monoclinic ZnSiPAs [Cc], (010)-oriented surface, t_film = 11.6 Å | HSE06@PBE | electron affinity: 4.3 eV
tetragonal IrPt4 [I4/m], (001)-oriented surface, t_film = 7.9 Å | DFT-LDA | density of states within about 0.2 eV of the Fermi level: 1.604 states/eV per atom